Computed values

Task: estimate the MACE-MPA-0 (machine-learned potential) result for tetragonal HfInLu [P4/nmm].
Answer: energy of formation -0.2 eV/atom